Relaxed structures from a DFT study of Mg substituting for Si at the (114)[1-10] symmetric tilt grain boundary in C11b WSi2

They can include metastable forms and reference structures, such as a clean host or a free molecule. Learned potentials proposed many of the starting structures, and made any amorphous part.

A periodic cell (MgSi95W48), relaxed in r2SCAN with the first 24 atoms held:
144
Lattice="6.8128 -5.9878 0 6.8128 5.9878 0 0 0 24.0096" pbc="T T T"
Si 7.663 -3.423 0.211
Si 5.392 2.565 0.211
Si 9.934 2.565 0.211
W 2.41 -1.005 0.593
W 6.952 -1.005 0.593
W 11.494 -1.005 0.593
Si 2.732 1.498 1.086
Si 7.274 1.498 1.086
Si 11.815 1.498 1.086
Si 4.811 -1.777 1.706
Si 9.353 -1.777 1.706
Si 7.082 4.211 1.706
Si 1.899 0.114 22.129
Si 6.441 0.114 22.129
Si 10.982 0.114 22.129
Si 6.487 -2.533 22.416
Si 4.215 3.455 22.416
Si 8.757 3.455 22.416
W 6.388 -5.093 22.952
W 4.117 0.895 22.952
W 8.659 0.895 22.952
Si 4.546 -1.522 23.356
Si 9.088 -1.522 23.356
Si 6.817 4.466 23.356
W 7.187 -5.233 2.107
W 4.917 0.754 2.107
W 9.459 0.754 2.108
Si 7.09 -2.674 2.593
Si 4.82 3.314 2.592
Si 9.361 3.313 2.592
Si 2.595 -0.088 3.071
Si 7.138 -0.087 3.072
Si 11.68 -0.088 3.073
W 4.844 -3.511 3.567
W 9.386 -3.51 3.564
W 7.116 2.478 3.566
Si 4.851 -0.923 4.094
Si 9.392 -0.922 4.098
Si 7.122 5.066 4.098
Si 7.111 -4.357 4.544
Si 4.841 1.63 4.542
Si 9.382 1.63 4.545
W 4.846 4.202 5.05
W 2.575 -1.788 5.05
W 7.116 -1.786 5.051
Si 2.563 0.778 5.55
Si 7.105 0.78 5.558
Si 11.648 0.779 5.559
Si 4.832 -2.633 6.034
Si 9.375 -2.63 6.03
Si 7.106 3.356 6.038
W 0.29 -0.056 6.526
W 4.829 -0.059 6.514
W 9.373 -0.056 6.526
Si 4.826 2.524 7.048
Si 7.091 -3.465 7.05
Si 9.367 2.516 7.054
Si 2.546 -0.899 7.521
Si 7.091 -0.891 7.533
Si 11.638 -0.892 7.529
W 2.536 1.659 7.998
W 7.09 1.658 8.016
W 11.631 1.657 8.024
Si 4.8 -1.735 8.507
Si 9.349 -1.733 8.511
Si 7.084 4.26 8.525
Si 4.816 0.81 8.95
Si 7.079 -5.174 8.98
Si 9.36 0.797 8.978
W 7.064 -2.607 9.479
W 4.795 3.39 9.456
W 9.328 3.364 9.48
Si 2.523 -0.082 10.028
Si 7.046 -0.097 10.115
Si 11.625 -0.091 10.097
Si 4.842 -3.43 10.404
Si 9.36 -3.438 10.364
Si 7.083 2.571 10.399
W 4.737 -0.8 10.879
W 9.382 -0.861 10.959
W 7.129 5.173 10.976
Si 4.591 1.621 11.322
Si 6.913 -4.311 11.411
Si 9.07 1.573 11.359
Si 3.689 -2.578 12.226
Si 6.07 3.418 12.323
Si 8.632 -2.664 12.416
W 2.332 0.913 12.516
W 6.732 1.034 12.556
W 11.29 0.966 12.563
Mg 6.365 -1.746 12.781
Si 1.824 -1.541 13.093
Si 10.978 -1.516 13.069
Si 4.398 1.733 13.711
Si 8.867 1.734 13.734
Si 6.615 -4.284 13.768
W 4.171 -0.779 14.124
W 8.819 -0.782 14.15
W 6.482 5.214 14.161
Si 4.338 -3.314 14.585
Si 6.591 2.625 14.632
Si 8.861 -3.367 14.678
Si 6.522 -0.002 15.006
Si 1.998 0.054 15.085
Si 11.056 0.066 15.093
W 6.551 -2.533 15.63
W 4.282 3.477 15.599
W 8.813 3.486 15.587
Si 6.518 -5.092 16.141
Si 4.265 0.894 16.113
Si 8.788 0.9 16.115
Si 4.266 -1.652 16.568
Si 8.808 -1.645 16.576
Si 6.535 4.334 16.578
W 8.796 -4.222 17.083
W 6.519 1.764 17.068
W 11.052 1.778 17.072
Si 1.976 -0.788 17.577
Si 6.515 -0.786 17.564
Si 11.058 -0.786 17.579
Si 6.513 -3.351 18.051
Si 4.244 2.629 18.055
Si 8.783 2.629 18.053
W 4.237 0.058 18.547
W 8.778 0.057 18.548
W 13.319 0.055 18.553
Si 4.23 -2.512 19.069
Si 8.772 -2.514 19.075
Si 6.5 3.471 19.07
Si 11.043 0.906 19.55
Si 1.961 0.9 19.557
Si 6.503 0.899 19.551
W 1.948 -1.647 20.039
W 6.491 -1.648 20.04
W 11.034 -1.646 20.039
Si 6.501 -4.236 20.527
Si 4.231 1.751 20.526
Si 8.773 1.751 20.526
Si 4.196 -0.778 20.986
Si 8.738 -0.777 20.986
Si 6.466 5.209 20.989
W 4.246 -3.355 21.505
W 8.789 -3.356 21.507
W 6.517 2.632 21.506

A periodic cell (MgSi95W48), relaxed in r2SCAN with the first 24 atoms held:
144
Lattice="6.8128 -5.9878 0 6.8128 5.9878 0 0 0 24.0096" pbc="T T T"
Si 7.663 -3.423 0.211
Si 5.392 2.565 0.211
Si 9.934 2.565 0.211
W 2.41 -1.005 0.593
W 6.952 -1.005 0.593
W 11.494 -1.005 0.593
Si 2.732 1.498 1.086
Si 7.274 1.498 1.086
Si 11.815 1.498 1.086
Si 4.811 -1.777 1.706
Si 9.353 -1.777 1.706
Si 7.082 4.211 1.706
Si 1.899 0.114 22.129
Si 6.441 0.114 22.129
Si 10.982 0.114 22.129
Si 6.487 -2.533 22.416
Si 4.215 3.455 22.416
Si 8.757 3.455 22.416
W 6.388 -5.093 22.952
W 4.117 0.895 22.952
W 8.659 0.895 22.952
Si 4.546 -1.522 23.356
Si 9.088 -1.522 23.356
Si 6.817 4.466 23.356
W 7.205 -5.24 2.111
W 4.934 0.747 2.112
W 9.475 0.747 2.112
Si 7.105 -2.683 2.595
Si 4.834 3.304 2.593
Si 9.375 3.303 2.593
Si 2.618 -0.102 3.071
Si 7.159 -0.101 3.074
Si 11.701 -0.1 3.073
W 4.868 -3.525 3.568
W 9.411 -3.526 3.565
W 7.139 2.462 3.567
Si 4.881 -0.942 4.1
Si 9.424 -0.94 4.099
Si 7.153 5.048 4.096
Si 7.143 -4.376 4.545
Si 4.873 1.609 4.545
Si 9.414 1.609 4.546
W 2.612 -1.812 5.054
W 7.152 -1.809 5.06
W 4.883 4.178 5.054
Si 2.606 0.75 5.549
Si 7.146 0.752 5.562
Si 11.689 0.754 5.561
Si 4.877 -2.661 6.042
Si 9.419 -2.661 6.033
Si 7.149 3.324 6.035
W 0.338 -0.089 6.519
W 4.879 -0.091 6.532
W 9.418 -0.087 6.527
Si 4.88 2.486 7.046
Si 7.148 -3.503 7.056
Si 9.418 2.48 7.056
Si 2.603 -0.938 7.523
Si 7.143 -0.933 7.545
Si 11.689 -0.924 7.531
W 2.606 1.617 7.996
W 7.146 1.616 8.026
W 11.695 1.625 8.028
Si 4.863 -1.777 8.53
Si 9.408 -1.773 8.507
Si 7.14 4.21 8.5
Si 7.159 -5.23 8.967
Si 4.888 0.763 8.968
Si 9.437 0.755 8.979
W 7.115 -2.66 9.511
W 4.848 3.344 9.464
W 9.385 3.327 9.485
Si 2.616 -0.125 10.044
Si 7.155 -0.134 10.127
Si 11.716 -0.124 10.13
Si 4.865 -3.469 10.419
Si 9.434 -3.492 10.363
Si 7.119 2.526 10.412
W 9.496 -0.909 10.938
W 7.233 5.062 10.911
W 4.907 -0.879 10.977
Si 9.053 1.504 11.348
Si 4.594 1.573 11.322
Si 6.805 -4.524 11.388
Si 8.204 -2.646 12.145
Si 3.657 -2.595 12.212
Si 5.989 3.446 12.256
W 2.306 0.885 12.422
W 6.673 1.014 12.594
W 11.182 0.991 12.605
Si 1.79 -1.53 13.085
Si 6.391 -1.495 13.105
Si 10.864 -1.532 13.118
Si 6.457 -4.192 13.733
Si 4.335 1.769 13.689
Si 8.813 1.776 13.722
W 4.152 -0.766 14.091
W 8.696 -0.683 14.089
W 6.415 5.243 14.105
Mg 8.818 -3.369 14.545
Si 4.229 -3.309 14.611
Si 6.537 2.683 14.614
Si 1.93 0.065 15.06
Si 6.462 0.101 15.097
Si 11.012 0.093 15.102
W 6.427 -2.44 15.593
W 4.291 3.538 15.615
W 8.759 3.522 15.586
Si 6.508 -5.026 16.103
Si 8.745 0.924 16.114
Si 4.169 0.962 16.095
Si 8.759 -1.646 16.511
Si 4.219 -1.615 16.564
Si 6.475 4.384 16.559
W 8.741 -4.207 17.134
W 6.475 1.802 17.075
W 11.011 1.803 17.079
Si 1.934 -0.763 17.575
Si 6.479 -0.756 17.57
Si 11.018 -0.76 17.574
Si 8.745 2.655 18.049
Si 6.475 -3.327 18.056
Si 4.204 2.662 18.055
W 4.206 0.081 18.541
W 8.745 0.072 18.535
W 13.284 0.082 18.545
Si 4.2 -2.489 19.066
Si 8.743 -2.489 19.064
Si 6.472 3.498 19.066
Si 1.933 0.929 19.544
Si 6.475 0.921 19.548
Si 11.018 0.921 19.549
W 1.927 -1.632 20.041
W 6.467 -1.627 20.044
W 11.012 -1.628 20.046
Si 6.484 -4.222 20.523
Si 4.211 1.765 20.523
Si 8.754 1.763 20.521
Si 4.18 -0.766 20.982
Si 8.724 -0.769 20.983
Si 6.453 5.223 20.982
W 4.234 -3.346 21.509
W 8.776 -3.347 21.514
W 6.507 2.64 21.508

A periodic cell (MgSi95W48), relaxed in r2SCAN with the first 24 atoms held:
144
Lattice="6.8128 -5.9878 0 6.8128 5.9878 0 0 0 24.0096" pbc="T T T"
Si 7.663 -3.423 0.211
Si 5.392 2.565 0.211
Si 9.934 2.565 0.211
W 2.41 -1.005 0.593
W 6.952 -1.005 0.593
W 11.494 -1.005 0.593
Si 2.732 1.498 1.086
Si 7.274 1.498 1.086
Si 11.815 1.498 1.086
Si 4.811 -1.777 1.706
Si 9.353 -1.777 1.706
Si 7.082 4.211 1.706
Si 1.899 0.114 22.129
Si 6.441 0.114 22.129
Si 10.982 0.114 22.129
Si 6.487 -2.533 22.416
Si 4.215 3.455 22.416
Si 8.757 3.455 22.416
W 6.388 -5.093 22.952
W 4.117 0.895 22.952
W 8.659 0.895 22.952
Si 4.546 -1.522 23.356
Si 9.088 -1.522 23.356
Si 6.817 4.466 23.356
W 7.208 -5.24 2.107
W 4.937 0.748 2.109
W 9.478 0.748 2.109
Si 7.107 -2.683 2.592
Si 4.836 3.305 2.593
Si 9.379 3.304 2.592
Si 2.621 -0.1 3.072
Si 7.162 -0.101 3.071
Si 11.705 -0.1 3.072
W 4.873 -3.526 3.562
W 9.415 -3.525 3.564
W 7.143 2.462 3.563
Si 4.887 -0.939 4.098
Si 9.429 -0.939 4.097
Si 7.158 5.048 4.095
Si 7.149 -4.378 4.541
Si 4.878 1.611 4.545
Si 9.42 1.611 4.543
W 7.159 -1.812 5.049
W 2.617 -1.808 5.051
W 4.889 4.179 5.054
Si 2.613 0.755 5.558
Si 7.154 0.751 5.554
Si 11.695 0.755 5.559
Si 4.884 -2.661 6.035
Si 9.428 -2.658 6.038
Si 7.156 3.325 6.033
W 0.345 -0.089 6.517
W 4.886 -0.086 6.526
W 9.427 -0.087 6.518
Si 7.155 -3.506 7.041
Si 9.429 2.484 7.048
Si 4.886 2.487 7.052
Si 2.614 -0.928 7.528
Si 7.155 -0.936 7.53
Si 11.695 -0.927 7.535
W 2.624 1.622 8.024
W 7.155 1.618 8.012
W 11.701 1.618 8.019
Si 4.877 -1.775 8.513
Si 9.408 -1.769 8.514
Si 7.149 4.208 8.5
Si 7.182 -5.243 8.958
Si 4.904 0.764 8.973
Si 9.45 0.768 8.968
W 7.116 -2.683 9.439
W 4.856 3.34 9.489
W 9.401 3.34 9.468
Si 7.194 -0.165 10.077
Si 2.651 -0.117 10.105
Si 11.717 -0.118 10.122
Si 4.87 -3.463 10.409
Si 9.401 -3.448 10.415
Si 7.133 2.51 10.393
W 9.513 -0.847 10.92
W 7.268 5.05 10.928
W 4.966 -0.907 10.966
Si 6.764 -4.566 11.348
Si 9.095 1.565 11.331
Si 4.564 1.532 11.353
Mg 8.052 -2.536 12.218
Si 5.967 3.419 12.223
Si 3.73 -2.576 12.259
W 6.765 1.012 12.55
W 2.167 0.888 12.588
W 11.15 0.999 12.644
Si 1.81 -1.551 13.098
Si 10.841 -1.521 13.07
Si 6.243 -1.371 13.191
Si 6.529 -4.223 13.688
Si 4.263 1.787 13.706
Si 8.841 1.787 13.721
W 6.424 5.234 14.107
W 4.091 -0.748 14.161
W 8.716 -0.706 14.169
Si 4.244 -3.314 14.629
Si 8.802 -3.311 14.604
Si 6.523 2.676 14.593
Si 1.883 0.099 15.097
Si 6.465 0.121 15.109
Si 11.014 0.091 15.093
W 6.475 -2.463 15.581
W 4.223 3.512 15.582
W 8.748 3.523 15.592
Si 6.461 -5.047 16.108
Si 4.184 0.935 16.119
Si 8.749 0.943 16.122
Si 4.198 -1.62 16.582
Si 8.747 -1.612 16.558
Si 6.477 4.374 16.554
W 8.729 -4.18 17.069
W 6.463 1.808 17.069
W 11.012 1.802 17.085
Si 1.925 -0.758 17.579
Si 6.471 -0.761 17.577
Si 11.012 -0.76 17.575
Si 6.468 -3.327 18.053
Si 4.197 2.657 18.052
Si 8.739 2.655 18.056
W 4.195 0.082 18.546
W 8.741 0.08 18.548
W 13.281 0.081 18.54
Si 4.195 -2.493 19.075
Si 8.738 -2.491 19.07
Si 6.466 3.498 19.069
Si 1.926 0.921 19.552
Si 6.471 0.922 19.55
Si 11.014 0.92 19.554
W 1.923 -1.63 20.039
W 6.464 -1.63 20.038
W 11.007 -1.631 20.038
Si 6.48 -4.223 20.525
Si 4.21 1.764 20.526
Si 8.752 1.764 20.527
Si 4.178 -0.767 20.987
Si 8.72 -0.767 20.986
Si 6.449 5.221 20.985
W 4.233 -3.348 21.508
W 8.775 -3.347 21.505
W 6.503 2.641 21.505

A periodic cell (MgSi95W48), relaxed in r2SCAN with the first 24 atoms held:
144
Lattice="6.8128 -5.9878 0 6.8128 5.9878 0 0 0 24.0096" pbc="T T T"
Si 7.663 -3.423 0.211
Si 5.392 2.565 0.211
Si 9.934 2.565 0.211
W 2.41 -1.005 0.593
W 6.952 -1.005 0.593
W 11.494 -1.005 0.593
Si 2.732 1.498 1.086
Si 7.274 1.498 1.086
Si 11.815 1.498 1.086
Si 4.811 -1.777 1.706
Si 9.353 -1.777 1.706
Si 7.082 4.211 1.706
Si 1.899 0.114 22.129
Si 6.441 0.114 22.129
Si 10.982 0.114 22.129
Si 6.487 -2.533 22.416
Si 4.215 3.455 22.416
Si 8.757 3.455 22.416
W 6.388 -5.093 22.952
W 4.117 0.895 22.952
W 8.659 0.895 22.952
Si 4.546 -1.522 23.356
Si 9.088 -1.522 23.356
Si 6.817 4.466 23.356
W 7.202 -5.238 2.11
W 4.932 0.749 2.111
W 9.473 0.75 2.111
Si 7.103 -2.681 2.594
Si 4.832 3.307 2.593
Si 9.374 3.306 2.593
Si 2.614 -0.098 3.072
Si 7.156 -0.098 3.074
Si 11.698 -0.097 3.073
W 4.865 -3.521 3.567
W 9.407 -3.522 3.566
W 7.136 2.466 3.566
Si 4.877 -0.936 4.1
Si 9.419 -0.936 4.098
Si 7.148 5.052 4.098
Si 7.138 -4.372 4.546
Si 4.868 1.615 4.546
Si 9.409 1.615 4.546
W 2.605 -1.805 5.054
W 7.146 -1.803 5.056
W 4.877 4.184 5.053
Si 2.597 0.759 5.554
Si 7.14 0.759 5.561
Si 11.682 0.76 5.56
Si 4.87 -2.653 6.039
Si 9.412 -2.653 6.035
Si 7.141 3.333 6.037
W 0.328 -0.082 6.523
W 4.869 -0.081 6.529
W 9.412 -0.08 6.525
Si 7.139 -3.491 7.056
Si 4.869 2.494 7.051
Si 9.411 2.492 7.055
Si 2.594 -0.925 7.527
Si 7.135 -0.921 7.537
Si 11.678 -0.921 7.529
W 2.594 1.627 8.005
W 7.139 1.627 8.022
W 11.681 1.631 8.021
Si 4.856 -1.764 8.521
Si 9.402 -1.763 8.513
Si 7.127 4.224 8.51
Si 7.144 -5.215 8.97
Si 4.872 0.778 8.975
Si 9.421 0.765 8.972
W 7.107 -2.637 9.487
W 4.84 3.349 9.472
W 9.379 3.339 9.486
Si 2.592 -0.122 10.056
Si 7.138 -0.124 10.109
Si 11.699 -0.118 10.091
Si 4.867 -3.457 10.409
Si 9.408 -3.466 10.382
Si 7.129 2.53 10.399
W 7.185 5.094 10.931
W 4.894 -0.866 10.959
W 9.481 -0.891 10.95
Si 6.842 -4.448 11.363
Si 9.088 1.526 11.353
Si 4.575 1.584 11.358
Si 3.663 -2.596 12.22
Si 8.269 -2.603 12.236
Si 6.013 3.385 12.254
W 2.269 0.976 12.444
W 6.712 0.965 12.575
W 11.292 0.97 12.55
Si 1.81 -1.483 13.096
Si 6.374 -1.531 13.066
Si 10.9 -1.529 13.066
Si 6.62 -4.277 13.743
Si 4.269 1.73 13.743
Si 8.834 1.748 13.712
W 4.25 -0.793 14.059
W 8.709 -0.777 14.118
W 6.337 5.171 14.068
Si 4.288 -3.333 14.584
Si 8.819 -3.311 14.612
Si 6.538 2.643 14.601
Mg 1.917 0.116 15.075
Si 6.486 0.07 15.088
Si 11.003 0.081 15.08
W 6.503 -2.486 15.579
W 8.774 3.425 15.58
W 4.236 3.509 15.576
Si 6.477 -5.064 16.131
Si 4.204 0.927 16.122
Si 8.755 0.925 16.107
Si 4.197 -1.617 16.527
Si 6.521 4.374 16.532
Si 8.767 -1.625 16.566
W 8.753 -4.147 17.125
W 6.476 1.791 17.07
W 11.027 1.791 17.065
Si 1.941 -0.752 17.568
Si 6.481 -0.773 17.569
Si 11.029 -0.772 17.57
Si 6.479 -3.333 18.052
Si 8.752 2.648 18.053
Si 4.215 2.654 18.052
W 4.218 0.07 18.548
W 8.752 0.078 18.542
W 13.284 0.071 18.553
Si 4.206 -2.496 19.06
Si 8.748 -2.497 19.073
Si 6.477 3.492 19.061
Si 6.481 0.916 19.548
Si 11.021 0.917 19.547
Si 1.938 0.919 19.553
W 1.931 -1.635 20.036
W 6.471 -1.634 20.042
W 11.016 -1.633 20.042
Si 6.486 -4.227 20.523
Si 4.216 1.761 20.522
Si 8.757 1.761 20.523
Si 4.185 -0.771 20.985
Si 8.726 -0.77 20.983
Si 6.453 5.217 20.986
W 4.236 -3.348 21.507
W 8.778 -3.35 21.516
W 6.509 2.639 21.508

A periodic cell (MgSi95W48), relaxed in r2SCAN with the first 24 atoms held:
144
Lattice="6.8128 -5.9878 0 6.8128 5.9878 0 0 0 24.0096" pbc="T T T"
Si 7.663 -3.423 0.211
Si 5.392 2.565 0.211
Si 9.934 2.565 0.211
W 2.41 -1.005 0.593
W 6.952 -1.005 0.593
W 11.494 -1.005 0.593
Si 2.732 1.498 1.086
Si 7.274 1.498 1.086
Si 11.815 1.498 1.086
Si 4.811 -1.777 1.706
Si 9.353 -1.777 1.706
Si 7.082 4.211 1.706
Si 1.899 0.114 22.129
Si 6.441 0.114 22.129
Si 10.982 0.114 22.129
Si 6.487 -2.533 22.416
Si 4.215 3.455 22.416
Si 8.757 3.455 22.416
W 6.388 -5.093 22.952
W 4.117 0.895 22.952
W 8.659 0.895 22.952
Si 4.546 -1.522 23.356
Si 9.088 -1.522 23.356
Si 6.817 4.466 23.356
W 7.201 -5.241 2.109
W 4.93 0.747 2.11
W 9.472 0.747 2.11
Si 7.101 -2.684 2.593
Si 4.831 3.304 2.593
Si 9.373 3.303 2.593
Si 2.612 -0.101 3.071
Si 7.154 -0.101 3.073
Si 11.696 -0.1 3.073
W 4.863 -3.525 3.565
W 9.405 -3.525 3.564
W 7.134 2.463 3.565
Si 4.874 -0.941 4.099
Si 9.416 -0.94 4.098
Si 7.146 5.047 4.097
Si 7.136 -4.377 4.543
Si 4.865 1.611 4.546
Si 9.406 1.61 4.545
W 2.602 -1.811 5.052
W 7.145 -1.809 5.052
W 4.874 4.179 5.053
Si 2.596 0.753 5.553
Si 7.137 0.752 5.559
Si 11.679 0.755 5.56
Si 4.867 -2.66 6.038
Si 9.41 -2.66 6.034
Si 7.138 3.326 6.036
W 0.325 -0.09 6.52
W 4.867 -0.087 6.527
W 9.408 -0.088 6.525
Si 7.135 -3.502 7.047
Si 4.867 2.487 7.051
Si 9.407 2.483 7.054
Si 2.592 -0.934 7.524
Si 7.131 -0.932 7.534
Si 11.675 -0.926 7.532
W 2.595 1.618 8.004
W 7.13 1.617 8.022
W 11.677 1.621 8.017
Si 4.849 -1.777 8.522
Si 9.392 -1.776 8.512
Si 7.125 4.216 8.511
Si 7.143 -5.228 8.963
Si 4.87 0.764 8.972
Si 9.418 0.753 8.972
W 7.102 -2.657 9.469
W 4.837 3.343 9.481
W 9.373 3.33 9.473
Si 2.604 -0.133 10.055
Si 7.133 -0.141 10.104
Si 11.682 -0.122 10.113
Si 4.861 -3.468 10.422
Si 9.404 -3.479 10.384
Si 7.129 2.522 10.398
W 7.203 5.082 10.933
W 4.892 -0.884 10.968
W 9.455 -0.912 10.952
Si 6.839 -4.478 11.325
Si 9.075 1.521 11.34
Si 4.583 1.56 11.343
Si 8.23 -2.634 12.233
Si 5.988 3.393 12.236
Si 3.713 -2.608 12.264
W 2.316 0.938 12.476
W 11.2 0.942 12.533
W 6.73 0.978 12.577
Si 1.827 -1.517 13.074
Si 6.367 -1.507 13.11
Si 10.89 -1.543 13.075
Mg 6.624 -4.186 13.719
Si 4.329 1.775 13.716
Si 8.846 1.775 13.712
W 4.154 -0.744 14.122
W 8.731 -0.74 14.118
W 6.416 5.141 14.112
Si 4.301 -3.309 14.618
Si 8.837 -3.292 14.625
Si 6.556 2.67 14.603
Si 1.9 0.116 15.033
Si 11.059 0.112 15.046
Si 6.491 0.095 15.094
W 4.228 3.508 15.579
W 8.784 3.518 15.579
W 6.497 -2.41 15.654
Si 6.478 -5.044 16.125
Si 4.208 0.929 16.113
Si 8.769 0.934 16.11
Si 4.221 -1.613 16.569
Si 8.771 -1.606 16.563
Si 6.497 4.365 16.561
W 8.758 -4.186 17.074
W 6.486 1.809 17.068
W 11.019 1.8 17.078
Si 1.945 -0.755 17.563
Si 6.485 -0.758 17.579
Si 11.027 -0.759 17.566
Si 8.754 2.658 18.049
Si 6.484 -3.326 18.063
Si 4.213 2.654 18.051
W 4.209 0.083 18.548
W 8.756 0.083 18.547
W 13.294 0.081 18.539
Si 4.207 -2.491 19.069
Si 8.75 -2.491 19.067
Si 6.479 3.496 19.066
Si 6.482 0.921 19.549
Si 1.941 0.921 19.55
Si 11.022 0.922 19.55
W 1.931 -1.629 20.037
W 6.474 -1.631 20.046
W 11.018 -1.63 20.037
Si 6.488 -4.225 20.526
Si 4.217 1.764 20.524
Si 8.759 1.765 20.524
Si 4.185 -0.768 20.985
Si 8.727 -0.767 20.984
Si 6.455 5.22 20.985
W 4.237 -3.347 21.508
W 8.78 -3.347 21.507
W 6.508 2.642 21.506

A periodic cell (MgSi95W48), relaxed in r2SCAN with the first 24 atoms held:
144
Lattice="6.8128 -5.9878 0 6.8128 5.9878 0 0 0 24.0096" pbc="T T T"
Si 7.663 -3.423 0.211
Si 5.392 2.565 0.211
Si 9.934 2.565 0.211
W 2.41 -1.005 0.593
W 6.952 -1.005 0.593
W 11.494 -1.005 0.593
Si 2.732 1.498 1.086
Si 7.274 1.498 1.086
Si 11.815 1.498 1.086
Si 4.811 -1.777 1.706
Si 9.353 -1.777 1.706
Si 7.082 4.211 1.706
Si 1.899 0.114 22.129
Si 6.441 0.114 22.129
Si 10.982 0.114 22.129
Si 6.487 -2.533 22.416
Si 4.215 3.455 22.416
Si 8.757 3.455 22.416
W 6.388 -5.093 22.952
W 4.117 0.895 22.952
W 8.659 0.895 22.952
Si 4.546 -1.522 23.356
Si 9.088 -1.522 23.356
Si 6.817 4.466 23.356
W 7.212 -5.238 2.097
W 4.943 0.751 2.106
W 9.481 0.751 2.106
Si 7.11 -2.682 2.595
Si 4.84 3.31 2.599
Si 9.382 3.309 2.598
Si 2.624 -0.096 3.076
Si 7.166 -0.098 3.079
Si 11.707 -0.095 3.076
W 4.875 -3.52 3.554
W 9.419 -3.52 3.553
W 7.148 2.463 3.56
Si 4.891 -0.935 4.102
Si 9.436 -0.936 4.102
Si 7.164 5.056 4.097
Si 7.154 -4.372 4.546
Si 4.883 1.618 4.55
Si 9.424 1.618 4.55
W 2.626 -1.804 5.052
W 7.165 -1.812 5.062
W 4.894 4.185 5.053
Si 2.619 0.764 5.554
Si 7.161 0.757 5.566
Si 11.703 0.763 5.556
Si 4.891 -2.652 6.04
Si 9.437 -2.652 6.039
Si 7.163 3.329 6.04
W 0.35 -0.106 6.458
W 4.897 -0.081 6.524
W 9.432 -0.081 6.524
Si 7.167 -3.52 7.083
Si 4.89 2.503 7.056
Si 9.444 2.496 7.055
Si 7.163 -0.932 7.54
Si 2.587 -0.895 7.563
Si 11.738 -0.891 7.567
W 7.168 1.632 8.029
W 2.699 1.659 7.982
W 11.645 1.661 7.992
Si 4.87 -1.764 8.509
Si 9.431 -1.766 8.509
Si 7.154 4.193 8.534
Mg 7.209 -5.258 8.995
Si 4.919 0.759 8.976
Si 9.454 0.753 8.976
W 7.132 -2.572 9.524
W 4.843 3.332 9.524
W 9.406 3.324 9.523
Si 7.191 -0.124 10.11
Si 2.652 -0.155 10.164
Si 11.75 -0.133 10.163
Si 4.907 -3.485 10.384
Si 9.368 -3.505 10.373
Si 7.136 2.504 10.418
W 4.985 -0.913 10.956
W 9.521 -0.917 10.958
W 7.266 5.002 11.027
Si 4.503 1.498 11.348
Si 9.064 1.485 11.345
Si 6.764 -4.54 11.38
Si 3.683 -2.585 12.176
Si 8.209 -2.591 12.185
Si 5.93 3.378 12.215
W 2.095 0.987 12.637
W 6.65 0.973 12.614
W 11.177 0.992 12.628
Si 1.824 -1.524 13.133
Si 6.345 -1.525 13.104
Si 10.888 -1.515 13.106
Si 6.526 -4.226 13.724
Si 4.252 1.764 13.711
Si 8.802 1.766 13.709
W 4.138 -0.764 14.123
W 8.68 -0.762 14.117
W 6.41 5.22 14.131
Si 4.232 -3.317 14.606
Si 8.774 -3.318 14.607
Si 6.505 2.663 14.609
Si 1.914 0.087 15.097
Si 6.457 0.084 15.089
Si 11 0.084 15.094
W 6.471 -2.477 15.585
W 4.2 3.507 15.584
W 8.743 3.506 15.585
Si 6.459 -5.063 16.115
Si 4.189 0.926 16.111
Si 8.731 0.927 16.11
Si 4.198 -1.626 16.559
Si 8.739 -1.626 16.558
Si 6.467 4.361 16.561
W 8.73 -4.195 17.077
W 6.46 1.793 17.074
W 11.001 1.794 17.076
Si 1.922 -0.769 17.576
Si 6.464 -0.769 17.574
Si 11.005 -0.768 17.574
Si 6.463 -3.341 18.053
Si 4.193 2.647 18.052
Si 8.735 2.645 18.055
W 4.192 0.072 18.541
W 8.734 0.072 18.541
W 13.276 0.071 18.543
Si 4.192 -2.499 19.069
Si 8.734 -2.499 19.068
Si 6.463 3.489 19.069
Si 1.925 0.915 19.551
Si 6.467 0.914 19.55
Si 11.009 0.915 19.551
W 1.92 -1.636 20.037
W 6.462 -1.636 20.037
W 11.004 -1.636 20.037
Si 6.478 -4.228 20.525
Si 4.207 1.76 20.525
Si 8.749 1.76 20.525
Si 4.176 -0.771 20.985
Si 8.718 -0.771 20.984
Si 6.447 5.216 20.985
W 4.231 -3.35 21.505
W 8.773 -3.35 21.505
W 6.502 2.638 21.505
